First-principles data

formula	symmetry	case	method	remark	result
the gas-phase oxidative addition Ir(EtCp) + CH4 → IrH(EtCp)(CH3)	-	-	PBE0-D3(BJ)//ωB97X-D3(BJ)	the same calculation in ωB97M-V missed its lab check on transition metals' reaction enthalpies; strong spin-orbit coupling is left out	H(products) − H(reactants) at 298 K -216.4 kJ mol⁻¹
tetragonal TiAl	P4/mmm, No. 123	O interstitial migration, in the fastest direction, nearly isotropic, under 1 bar of O2, as if the solution stayed dilute and no compound formed	r2SCAN + harmonic transition-state theory	not checked against measurements; run without spin, though r2SCAN would give the crystal moments; a lower path may have been missed; reaching this path from the most stable site may cost more; beyond the dilute limit, so only a formal value	log10 permeability in atoms/(m·s) at 100 °C 49.4; log10 permeability in atoms/(m·s) at 400 °C 35.5; log10 permeability in atoms/(m·s) at 800 °C 29.1